Calculated properties

- transition state on the gas-phase abstraction pathway from Si(OCH3)4 + O to Si(OCH2)(OCH3)3 + OH, triplet path: ωB97X-D3(BJ) magnitude of the imaginary frequency 939 cm-1, total Hirshfeld charge on the first reactant's atoms 0.13 e, net spin population on the first reactant's atoms 0.47
- HfF4(100), ligand transfer F* + BCl3 → Cl* + BFCl2, which hands Cl to a top Hf atom (originally bonded to 6 F; already with 2 Cl in place of as many F), 1.52 nm² cell: transition-state theory on rev-vdW-DF2//r²SCAN+rVV10 (remark: r2SCAN+rVV10 missed its lab check on barriers; other bonds change too; this method's largest rise lies between other states) log10 of the rate of crossing the barrier in s⁻¹ (from the gas at 1 Torr, per free site, 150 °C) -5.0, log10 of the rate of crossing the barrier in s⁻¹ (from the gas at 1 Torr, per free site, 250 °C) -3.8, log10 of the rate of crossing the barrier in s⁻¹ (from the gas at 1 Torr, per free site, 350 °C) -3.0, log10 of the rate constant of crossing the barrier in s⁻¹ (from the adsorbed state, 150 °C) 3.6, log10 of the rate constant of crossing the barrier in s⁻¹ (from the adsorbed state, 250 °C) 5.0, log10 of the rate constant of crossing the barrier in s⁻¹ (from the adsorbed state, 350 °C) 6.0
- 2H-MoSe2 (P63/mmc, No. 194), iron substituting for molybdenum (FeMo), with the pure elements as reservoirs: HSE06 (remark: a hybrid suits this metal reservoir poorly; not checked against measurements) formation energy with Fermi level in mid gap 3.06 eV, most stable charge with Fermi level in mid gap 0.00 e, formation energy with Fermi level at valence band top (charge 0) 3.06 eV, formation energy with Fermi level at valence band top (charge -1) 3.84 eV, formation energy with Fermi level at valence band top (charge -2) 4.79 eV, formation energy with Fermi level at valence band top (charge -4) 7.28 eV
- α-cristobalite SiO2(101) with 4.9 single silanols per nm², reaction O-H* + Si2Cl6 + NH3 → O-Si(SiCl3)Cl2* + NH3·HCl (first ligand exchange; SiCl3 = trichlorosilyl), 1.63 nm² cell: r²SCAN+rVV10 (remark: this method missed its lab check on barriers; the saddle covers only part of the step) activation barrier (from the adsorbed state) 0.37 eV, transition-state energy (relative to the separated reactants) -1.05 eV
- hexagonal BN, beryllium substituting for boron (BeB), at the measured lattice, charge 0, spin 1/2, about C2v symmetry, nucleus: N with 2 B at 1.44 Å and 1 Be at 1.58 Å, with the most spin: r²SCAN on HSE06 geometries (remark: in a test radical the isotropic part was over 25% off the all-electron value) isotropic ¹⁴N hyperfine coupling a 18.8 MHz, axial ¹⁴N hyperfine coupling b (A∥ = a + 2b) 16.6 MHz
- the reaction Rh(cyclo[CCHCHCHCH])* → Rh* + cyclo[CCHCHCHCH]* on Si-terminated MnP-type RhSi(011) (axes b < a < c) precovered with 15.2 Si per nm², 1.58 nm² cell: harmonic transition-state theory on RPBE//rev-vdW-DF2 (remark: the surface itself rearranges; an adsorbed state may be short-lived; the saddle has no imaginary mode on a rigid slab) log10 of the forward rate constant in s⁻¹ (200 °C) 0.1, log10 of the forward rate constant in s⁻¹ (300 °C) 2.4, log10 of the forward rate constant in s⁻¹ (400 °C) 3.9
- elementary reaction Al(CH3)2ClI(ads) + ZrI3(ads) → Zr(CH3)I3(ads) + Al(CH3)ClI(ads) on the Al-terminated (110) surface of ZrAl3 (D0_23): r²SCAN+rVV10//rev-vdW-DF2 (remark: this method puts whole depositions too far uphill) reaction energy (each species adsorbed separately) -0.84 eV
- GaN, lithium-fluorine pair (Li(Ga)–F(i)), net spin 1 μB at charge 0 and 0 μB at charge -1: DD-r²SCAN (remark: the same atoms are lower as another defect; from an extrapolated curve; such barriers missed their lab check, and real ones can be far lower) classical capture barrier from the configuration-coordinate curves (hole capture at charge -1) 0.18 eV
- alpha-Al2O3 (R-3c), interstitial Al, charge -1, C1 symmetry, atom: the defect's Al, with 3 O and 2 Al as neighbours: RPBE at r²SCAN's lattice (remark: the structure may be metastable in r2SCAN) single-atom (Einstein) wavenumber (stiffest axis, with all other atoms held) 527 cm-1
- slab of Pca2_1 Hf0.5Zr0.5O2(111) in contact on both sides with the (111) surface of short-circuited platinum electrodes, 6 cation planes thick, ordered alloy, fcc Pt strained to fit the film, abrupt single-domain model, polarization counted from cubic fluorite, with La in place of all the outermost cations and 1/2 O removed for each outermost cation at its top interface, at the bottom electrode: r²SCAN+rVV10 (remark: this method missed its lab check; an electrode reconstructed; includes any change in the interface's bonding) change in the electron barrier on polarization switching (pointing away from the electrode minus toward it) 0.10 eV, effective screening length 0.014 Å
- Si–Si bond cleavage in the silicon cluster model SiH3-SiH3 by HF in water, 1 further explicit water, etchant at 1 mol/L, direct path with no adduct: r²SCAN-D4/SMD//B3LYP-D4 (remark: this method missed its lab check; the change with temperature is unreliable; a structure keeps a stray imaginary mode) log10 of the Eyring rate per bond in s⁻¹ (80 °C, 1 mol/L of etchant) -9.6
- HfO2 (Pca21, No. 29), strontium-strontium pair (SrHf–SrHf), in its lowest form at each charge: r2SCAN (remark: the supercell may bias an open shell's anisotropy; not checked against measurements) slope of the formation energy with tensile biaxial strain in the (001) plane (charge 0) -447 meV/%, slope of the formation energy with tensile strain under uniaxial stress along [100] (charge 0) -96 meV/%
- amorphous Ga-Zn mixed oxide with a molar Ga-to-Zn ratio of 1:1, O atom (neighbours Ga at 1.83 Å (which has 4 O), Zn at 1.92 Å (4 O), Zn at 2.00 Å (3 O); 3.23 Å from the defect) at an O vacancy (charge 0; the missing O was bonded to 4 Zn; nearest metals Zn at 1.8 Å, Zn at 1.8 Å, Zn at 1.9 Å, Zn at 3.0 Å and Ga at 3.3 Å): r2SCAN (remark: not checked against measurements; a learned potential made the glass; with the core hole its sign may differ) initial-state O 1s binding-energy shift (relative to its element's mean in the defect-free film) -0.49 eV, initial-state O 1s binding-energy shift (relative to the same atom without the defect) -0.41 eV
- H3O⁺-assisted cleavage of the Y–O bond by HF in water for the YCl2(H2O)-OY(OH)2(H2O) cluster model of Y2O3, 3 further explicit waters, etchant at 1 mol/L, its parts already together, a path on which the metal first binds the new group: ωB97M-V/C-PCM//B3LYP-D4 (remark: this method missed its lab check; includes the metal's uptake of water; the metal may hold too few waters; forms with a further bridge, which can be much lower, were left out) Gibbs energy of the second transition state relative to the separated reactants (Y-O breaks, 25 °C) -262.6 kJ/mol, Gibbs energy of the product complex relative to the separated reactants (25 °C) -289.6 kJ/mol
- amorphous In-Ga oxide (In:Ga = 3:1), O atom (bonded to 2 In and 1 Ga; 2.78 Å from the defect) at an O vacancy holding one H (charge +1; as H on metal; the missing O was bonded to 4 In; nearest metals In at 2.2 Å, In at 2.4 Å, In at 2.6 Å, In at 2.7 Å and Ga at 2.9 Å): r2SCAN (remark: such values missed their lab check; a learned potential made the glass) quadrupole coupling C_Q of ¹⁷O 4.40 MHz, field-gradient asymmetry η 0.11
- clean β-Ga2O3(010) surface, Si atom (in Cl4Si2; bonded to 2 Cl and Si, and to O of the surface; Si-Cl 2.04 Å, Si-Si 2.36 Å, Si-surface O 1.60 Å) of reacted Si2Cl6 (split into Cl4Si2 (on O) and 2 × Cl (on Ga)), coverage 0.73 per nm²: HSE06 ΔSCF on r²SCAN+rVV10 geometries (remark: its lab check passed, but had no case like this; the surface is metastable, as it has a lower form; other products may be lower) core-level Si 2p3/2 binding energy (from the vacuum level of the adsorbate-free surface, calibrated to one measured line) 107.56 eV